First-principles data

Compound  Space group  Case  Theory  Remark  Result  measured
zirconium titanate (ZrTiO₄)  C2, no. 5  -  DFT (PBEsol)  -  volume 12.8 Å³/atom  -
Cu1 Ir1  P4/mmm, no. 123  neutral iridium vacancy, 32-atom cell  DFT (r2SCAN)  -  mean outward shift of the defect site's first shell of neighbours -0.030 Å; largest shift of a host atom 0.066 Å  -
(110) Co3 Ir1 surface  Cmc2₁, no. 36  8.7 Å film  DFT (PBE)  -  surface energy 2.69 J/m2  -
(100) D022-ordered CrNi₃ surface  -  6.9 Å film  DFT (PBE)  not the ground state; doubtful: it includes the strain energy of another functional's geometry  surface energy 2.39 J/m2  -
Al7InP2As2Sb4  Cm  -  PET-OMat-S+D3(BJ) (machine-learned potential)  -  volume 25.7 Å³/atom  -
Al2 Ga2 In1 N5  Cm, no. 8  -  PBE+D3(BJ)  doubtful: it includes the strain energy of another functional's geometry  energy of formation -0.81 eV/atom  -
Hf1 S2 Se2 Ti1  Cm, no. 8  -  LDA (VWN)  doubtful  density of states within about 0.2 eV of the Fermi level 0.136 states/eV per atom  -
(100) As2 Co1 K1 Mn1 surface  I4̄m2, no. 119  5.7 Å film  DFT (PBEsol)  -  net moment 0.70 μB/atom  -
C3 Sc1 Zr2  I4/mmm, no. 139  neutral carbon vacancy (next to 4 Sc and 2 Zr), 30-atom cell, from the pure elements  DFT-LDA  -  defect formation energy -0.73 eV  -
(112̄0) Mg1 S5 Zn4 surface  R3m, no. 160  5.8 Å film  r2SCAN+rVV10  -  electron affinity 3.14 eV  -
(101̄0) hexagonal close-packed aluminum surface  -  7.4 Å film  SevenNet-l3i5 (machine-learned potential)  -  surface energy 0.69 J/m2  Al (Fm-3m): mean surface energy = 0.98 J/m² (solid-vapor surface)
Ti2N2O  Cmc21  neutral N vacancy, 30-atom cell  DFT (r2SCAN)  -  net spin moment of the cell 1 μB; largest spin moment on one atom 0.132 μB  -
(110) Fe1 Ga2 Pt1 surface  P4/mmm, no. 123  4.2 Å film  DFT-LDA  doubtful  density of states within about 0.2 eV of the Fermi level 1.554 states/eV per atom  -
cubic europium difluoride  -  -  HSE03  -  largest spin moment on one atom 6.734 μB  -
chalcopyrite AgAlSe2  I-42d  (110) surface, 10.4 Å film  DFT-LDA  -  ionization energy 5.99 eV  -
(010) Ni1 Pt1 Si2 surface  Pmc2₁, no. 26  5.9 Å film  DFT-LDA  doubtful: it includes the strain energy of another functional's geometry  surface energy 2.53 J/m2  -
Al2 As2 Ga3 P3  Cm, no. 8  -  PBE+D3(BJ)  doubtful  mean electron mass 0.26 m_e  -
Ba3 Mo4 O16 Sr1  P1, no. 1  neutral oxygen vacancy (site 16 of 16), 24-atom cell  HSE06@PBE  -  computed widest gap near the Fermi level 3.326 eV; computed gap between filled and empty levels 2.482 eV  -
Ag1 Cu2  P3̄m1, no. 164  lithium at the silver position, 1 in 9  DFT (r2SCAN)  -  lattice constant a 2.693 Å; lattice constant c 6.405 Å; mean distance from the doped site to its 12 nearest neighbours 2.679 Å; change in volume per atom -1.615 %  -
(0001) beta-germanium(IV) nitride surface  P6₃/m, no. 176  7.7 Å film  SCAN  -  computed smallest direct gap 1.092 eV  -
Cu3 Ni1  Pm3̄m, no. 221  manganese at the copper position, 16.7% Mn  DFT (PBEsol)  -  density of states within about 0.4 eV of the Fermi level 0.396 states/eV per atom; spin polarisation near the Fermi level -4.72 %; net spin moment of the cell 4.483 μB; largest spin moment on one atom 3.475 μB  -
Al1 As1 Ga1 N1  P3m1, no. 156  -  rev-vdW-DF2  -  density of states within about 0.4 eV of the Fermi level 0.091 states/eV per atom  -
LiLa2TaO6  P21/c  -  vdW-DF-cx  -  computed smallest direct gap 3.985 eV  -
(010) alpha-cesium fluorosulfite surface  Pnma, no. 62  6.3 Å film  DFT (PBEsol)  -  electron affinity 1.96 eV  -
(010) As1 Nb2 P1 surface  Pc, no. 7  14.3 Å film  DFT (PBE)  -  ionization energy 4.07 eV  -
(100) Hf3 N5 Zr2 surface  C2/m, no. 12  4.7 Å film  PET-MAD-S 1.6 (machine-learned potential)  -  surface energy 2.63 J/m2  -
(100) Al1 Ga2 P2 Sb1 surface  I4̄m2, no. 119  8.1 Å film  DFT (PBE)  -  electron affinity 4.06 eV  -
Au7 Cs3 Rb1 Sn2  R3m, no. 160  -  DFT (r2SCAN)  -  computed band gap 0.00 eV  -
HfGeO4  I41/a  -  DFT (r2SCAN)  doubtful: it includes the strain energy of another functional's geometry  energy of formation -2.89 eV/atom  -
ThRu2B2  Fddd  neutral B interstitial, 30-atom cell, from the pure elements  r2SCAN+D3(BJ)  doubtful: it includes the strain energy of another functional's geometry  defect formation energy 1.47 eV  -
(112̄0) La2 Lu1 O6 Y1 surface  P3m1, no. 156  7.6 Å film  MACE-MPA-0+D3(BJ) (machine-learned potential)  -  surface energy 1.37 J/m2  -
(110) N3 Sc2 Y1 surface  I4/mmm, no. 139  9.3 Å film  PET-OMat-S (machine-learned potential)  -  surface energy 0.96 J/m2  -